Simulation summary

crystal, symmetry, case, functional, remark, result
surface dissociation step AlFI* + * → AlI* + F* on Al/Rh-terminated RhAl(110), -, -, harmonic transition-state theory on rev-vdW-DF2, this method missed its lab check on barriers; a pose with a barely broken bond is lower, "200 °C forward rate constant, log10(k/s⁻¹) 2.4; 300 °C forward rate constant, log10(k/s⁻¹) 4.2; 400 °C forward rate constant, log10(k/s⁻¹) 5.4"
a-InGaO (In:Ga = 1:2), -, "Ga atom (neighbours O at 1.81, 1.82 and 1.91 Å; nearest metal Ga at 3.18 Å; 1.68 Å from the defect) with the most spin in its sphere at an O vacancy (charge +1; the missing O was bonded to 2 In and 1 Ga; nearest metals Ga at 1.7 Å, In at 2.0 Å, In at 2.3 Å, Ga at 3.4 Å and Ga at 3.4 Å)", LAK on r2SCAN geometries, not checked against measurements; a learned potential made the glass; the isotropic part lacks core polarization; this form is never the stable one in HSE06, Fermi contact term of the ⁶⁹Ga nucleus 1324 MHz; ⁶⁹Ga hyperfine tensor eigenvalue closest to zero 1262 MHz; ⁶⁹Ga hyperfine coupling A_yy (intermediate-magnitude principal value) 1263 MHz; largest-magnitude principal component of the gallium-69 hyperfine interaction 1447 MHz
HCN on N-precovered Ru(0001) (5.9 N/nm²), -, surface cell area 1.02 nm², rev-vdW-DF2, -, "shortest C-Ru distance (adsorbate C, surface Ru) 2.13 angstrom; shortest N-Ru distance (adsorbate N, surface Ru) 2.00 angstrom; C-H bond length of the adsorbed species 1.10 angstrom; C-N bond length of the adsorbed species 1.33 angstrom"
the Σ27 (552)[1-10] symmetric tilt grain boundary in bcc Nb, -, -, r²SCAN, -, maximum interstitial hole radius (hole center to nearest nucleus) 2.19 angstrom
"tricarbonyl(2,3-dimethylbutadiene)ruthenium adsorbed on Si(100)-(2×1), with one Cl on each dimer atom", -, "coverage 0.85 × 10¹⁴ cm⁻², molecular state", rev-vdW-DF2//r2SCAN+rVV10, not checked against measurements, E_ad (negative values indicate attraction to the surface) -0.47 eV
a-InGaZnO4 at a surface coverage of 6.9 OH/nm², -, "reaction O-GaCl2* + H2O → O-GaCl(OH)* + HCl (co-reactant's ligand exchange; following O-H* + GaCl3 → O-GaCl2* + HCl; the grafted Ga is bonded to one O and one OH of the surface), 1.16 nm² supercell", r2SCAN+rVV10, this method missed its lab check on barriers; one patch of a glass that a learned potential made; the barrier may be largely the molecule's release from another site, "E_act (adsorbed reactants → TS) 1.20 eV; ΔE‡ relative to separated reactants 0.20 eV; transition-state energy relative to the adsorbed products 0.01 eV; largest energy rise from any state to any later state along the reaction coordinate, including product desorption 1.73 eV"
bare Al(111) slab, -, "Si atom (in C3H9Si; bonded to 3 C, and to Al of the surface) of the adsorbed product of the step SiMe3(NMe2) → SiMe3* + NMe2*, areal coverage of 0.91 per square nanometer", PBEsol ΔSCF on r2SCAN+rVV10 geometries, not checked against measurements; the product may have lower forms, "core-level Si 2p3/2 binding-energy shift (relative to Si bonded to N and 3 C in gaseous SiMe3(NMe2), after adding the adsorbate-free surface's work function) -2.33 eV"
zinc-blende gallium phosphide, F-43m, "Al interstitial, lowest-energy state along the hop path", r²SCAN, a rival form or path lies close; not checked against measurements, "defect relaxation volume in charge state +1 at E_F = E_VBM 19.0 Å3; charge-state +1 relaxation volume, Fermi level pinned to the conduction band edge 15.9 Å3"
"hydroxylated (0001) surface of α-Al2O3, carrying 15.3 bridging OH per nm², with 0.7 HCl per nm² adsorbed", -, "removal of one surface atom as H2O(g), 1.37 nm² surface cell", rev-vdW-DF2//r2SCAN+rVV10, not checked against measurements; an upper bound, "energy required for removal at the least strongly held site found, any ligands being taken from the surface 1.29 eV"
"AlN(10-10), with one OH on each top Al and one H on each top N, after replacing 2.2 OH per nm² by Cl", -, "reaction OH(surface) + HCl(g) → Cl(surface) + H2O(g), 0.93 nm² surface cell", HSE06//r2SCAN+rVV10, not checked against measurements; the starting surface has a lower form, "integral reaction energy at this coverage, averaged from zero coverage -0.15 eV; average ΔE of reaction over the coverage range from 1.1 per nm² to the present coverage -0.13 eV"
"ZrCp(NMe2)3 adsorbed on hydroxylated anatase TiO2(001), with 4.7 terminal OH per nm²", -, "coverage 0.78 × 10¹⁴ cm⁻², molecular state", r2SCAN+rVV10, "the real surface's reconstruction is left out; at best metastable, as a reacted form is lower in r2SCAN+rVV10", "shortest adsorbate–surface N–Ti distance 2.28 angstrom; closest H···N hydrogen-bonding contact, surface O-H as donor 1.87 angstrom; largest change in Zr-N bond length on adsorption 0.157 angstrom; largest change in Zr-C bond length on adsorption -0.080 angstrom; largest change in C-H bond length on adsorption 0.031 angstrom"
"otherwise clean Ge(001)-2×1, strained by −3.0% in its plane", -, "reaction H* + H* → H2(g) (recombinative desorption) at neighbouring atoms of two dimers in one row (Ge-H and Ge-H), 2.41 nm² cell", rev-vdW-DF2//r2SCAN+rVV10, "not checked against measurements; a state with two lone dangling bonds may have a lower, spin-polarized form", "reaction energy including product desorption 0.27 eV; E_rxn, adsorbed final state, no desorption 0.43 eV"
"TiO2:Si (rutile, 1 Si_Ti in 8 f.u.)", -, "stress-free, space group C2/m, the ideal rutile cell's axes a ≤ b", LDA, the same calculation in r2SCAN+rVV10 missed its lab check; undoped rutile TiO2 comes out much too soft, "soft TO mode frequency for E ∥ a 160 cm⁻¹; polar soft-mode frequency ω_SM along b 160 cm⁻¹; soft phonon frequency for polarization along c 125 cm⁻¹; a-axis soft-mode contribution normalized to the a-axis ionic dielectric constant 0.29; Δε_soft/ε_ion along b 0.29; soft-mode fraction of the ionic dielectric tensor component ε_ion,cc 0.40"
Al(CH3)2Cl* -> Al(CH3)2* + Cl* on γ-TiAl(110) with Al termination, -, -, r2SCAN+rVV10//rev-vdW-DF2, this method puts whole depositions too far uphill; the slab's lower magnetic state isn't used, reaction energy with each species adsorbed separately 0.50 eV
a shorted capacitor of tetragonal (P4mm) PbTiO3 (001) between Pt(001) electrodes, -, "17 cation planes thick, ending in PbO, fcc Pt strained to fit the film, abrupt single-domain model, with Ca in place of all the outermost cations at its top interface, polarized away from the top interface", PBEsol on r2SCAN+rVV10 geometries, the same calculation in HSE06 missed its lab check, E_C − E_F at the interface that the polarisation points away from 1.26 eV; n-type Schottky barrier with polarisation pointing towards the interface 0.83 eV; hole barrier height for polarization directed away from the interface 0.40 eV; depth of the valence-band maximum below the electrode Fermi level (P toward the interface) 0.84 eV
amorphous Ga-Zn oxide (Ga:Zn = 1:5), -, "O vacancy (charge +1; the missing O was bonded to 4 Zn; nearest metals Zn at 1.8 Å, Zn at 1.9 Å, Zn at 2.0 Å, Zn at 2.4 Å and Zn at 3.1 Å)", LAK on r2SCAN geometries, not checked against measurements; a learned potential made the glass; this form is never the stable one in HSE06, "overall ESR hyperfine broadening from In, Ga and H nuclei (standard deviation σ) 1.5 mT; RMS field spread σ_B of the whole In, Ga and H EPR hyperfine pattern about its center of gravity (largest single-nucleus contribution excluded) 1.3 mT; spin participation number divided by the number of atoms in the cell (N ≈ 150) 0.062"
a free-standing (-111) film of 2 cation layers cut from monoclinic (P21/c) HfO2, -, with 4 × (O replaced by 2 F) on each face per 44 Å² cell, r2SCAN+rVV10, the same calculation in HSE06 missed its lab check; it may have no barrier to the lower form; only metastable; the k-mesh can miss a band edge, mean bulk-based ionization potential (IP) of the top and bottom surfaces 10.09 eV
copper, Fm-3m, "brittle cleavage along a (111) sheet of Sc solutes occupying Cu lattice sites, scandium sheet concentration 4.52/nm², equivalent to 1 in every 4 primitive planar cells, neutral supercell, split at an interlayer distance of 2.06 Å", r2SCAN+rVV10 on r2SCAN geometries, not checked against measurements, relaxed work of separation W_sep (both surfaces combined) 3.03 J m-2
vanadium trialuminide, I4/mmm, "single Al self-diffusion hop by the vacancy mechanism, Al(4d) → equivalent Al(4d) in the Al3Ti-type (D0_22) structure, d = 2.65 Å, jump vector (-0.5, 0.5, 0) in units of a, b, c", r²SCAN, not checked against measurements, migration barrier 0.53 eV
dissociation of adsorbed Al(CH3)ClI into Al(CH3)Cl* and I* on Al-terminated Al3Ti(110), -, -, r2SCAN+rVV10//rev-vdW-DF2, the same calculation in rev-vdW-DF2 missed its lab check; the top lies below the separated reactants or products, activation barrier relative to the adsorbed reactant 0.02 eV; saddle-point energy with respect to the gaseous reactant -1.96 eV
"amorphous multicomponent oxide with In, Ga and Zn cations in a mole ratio of 2:2:1", -, "O atom (bonded to 1 In and 2 Ga at 1.85 to 2.15 Å), quenched sample no. 6, free of defects", HSE06 on r2SCAN geometries, such values missed their lab check; a learned potential made the glass, oxygen-17 quadrupolar coupling C_Q 5.21 MHz
platinum silicide, Pnma, "freestanding 0.9 nm (010) film, 5 ML, T = 300 K, I ∥ [001]", PBEsol on rescaled r2SCAN geometries, not checked against measurements, ballistic conductance per unit width at E − E_F = -0.2 eV 3.38 G₀/nm; ballistic conductance per unit width at E − E_F = -0.1 eV 3.13 G₀/nm; ballistic conductance per unit width at E − E_F = +0.1 eV 3.17 G₀/nm; ballistic conductance per unit width at E − E_F = +0.2 eV 3.94 G₀/nm
gaseous Pt(CO)2(OH2), -, name: aquadicarbonylplatinum, binary-encounter-Bethe (BEB) theory on Hartree-Fock orbitals with an ωB97M-V threshold, not checked against measurements; Hartree-Fock's electronic state may differ from DFT's, total electron-impact ionization cross section at the peak 13.9 Å²; electron energy E_max at peak ionization cross section 87 eV
formation of the Br⁺ fragment ion from gaseous SiHFBr⁺ by neutral loss of SiHF, -, -, ωB97M-V//ωB97X-D3(BJ), not checked against measurements, energy change on dissociation at 0 K 6.37 eV